First-principles data

Compound & Space group & System & Method & Remark & Enthalpy of formation [eV atom⁻¹] \\
\hline
Ru2Co11NiZn2 & I4/mmm & - & MACE-MPA-0 (machine-learned potential) & - & 0.09 \\
W4Ir5Zn & P4/mmm & - & DFT (r2SCAN) & - & -0.31 \\
Sc$_2$TiSnN & No. 123 & - & SevenNet-l3i5 (machine-learned potential) & - & -1.19 \\
TaW$_2$S$_4$Se$_2$ & No. 8 & - & rev-vdW-DF2 & - & -0.90 \\
YPd2Sb & P63/mmc & - & hybrid DFT (HSE06) & doubtful: it includes the strain energy of another functional's geometry & -1.11 \\
Mg$_2$Ag$_2$In & No. 127 & - & r2SCAN+SOC & - & -0.15 \\
W$_2$B$_2$C & No. 44 & - & vdW-DF2 & doubtful: it includes the strain energy of another functional's geometry & 0.46 \\
Sc$_3$RhGaAl$_2$Ge$_2$ & No. 38 & - & LAK & doubtful: it includes the strain energy of another functional's geometry & -0.83 \\
CdZn$_2$O$_3$ & No. 36 & - & DFT (r2SCAN) & doubtful: it includes the strain energy of another functional's geometry & -1.48 \\
Mg2Zn3S4Se & I-4m2 & - & DFT (r2SCAN) & - & -1.21 \\
Ta5Nb3O12 & P1 & - & hybrid DFT (HSE06) & - & -2.54 \\
TiV2C2 & Immm & - & DFT (LDA) & doubtful: it includes the strain energy of another functional's geometry & -0.69 \\
BaIn$_4$Bi$_2$ & No. 136 & - & DFT (r2SCAN) & - & -0.30 \\
HfZr$_2$Se$_3$Te$_3$ & No. 8 & - & DFT (LDA) & doubtful: it includes the strain energy of another functional's geometry & -1.08 \\
RuGeSi & No. 129 & - & DFT (LDA) & doubtful: it includes the strain energy of another functional's geometry & -0.33 \\
Hf2Ni2Zn3 & C2/m & - & DFT-PBEsol & - & -0.39 \\
ullmannite-type IrBiSe & - & - & DFT-PBEsol & - & -0.26 \\
CaTiN$_2$ & No. 59 & - & optB88-vdW & doubtful: it includes the strain energy of another functional's geometry & -1.66 \\
YLuSb$_2$O$_8$ & No. 5 & - & DFT-PBEsol & - & -2.41 \\
V$_5$GaAl$_2$ & No. 139 & - & DFT (r2SCAN) & - & -0.23 \\
Ba$_3$Ta$_2$TiO$_9$ & No. 164 & - & SevenNet-0 (machine-learned potential) & - & -3.03 \\
MgBi$_2$Te$_4$ & No. 166 & - & r2SCAN+D3(BJ) & - & -0.48 \\
Co3PdNi3 & I4mm & - & WC & doubtful: it includes the strain energy of another functional's geometry & 0.05 \\
InGa$_5$Te$_4$S$_2$ & No. 8 & - & GAM & doubtful: it includes the strain energy of another functional's geometry & -0.31 \\
SrNa$_2$SeS & No. 12 & - & BEEF-vdW & - & -1.54 \\
Bi$_2$S$_2$Se & No. 166 & two-dimensional crystal, 1L & DFT (LDA) & - & -0.36 \\
Sn$_2$BiSbSe$_6$ & No. 146 & - & rev-vdW-DF2 & - & -0.28 \\
Pt$_4$AgZn$_5$ & No. 123 & - & PET-OMAD-S (machine-learned potential) & - & -0.47 \\
CaY$_2$Zn$_2$ & No. 127 & - & DFT-PBEsol & - & -0.20 \\
ZrNb$_2$VN$_4$ & No. 44 & - & optPBE-vdW & doubtful: it includes the strain energy of another functional's geometry & -1.34 \\
BaAs$_3$ & No. 14 & - & DFT-PBEsol & - & -0.60 \\
BiIn$_3$Te$_6$ & No. 11 & - & r2SCAN+D3(BJ) & - & -0.32 \\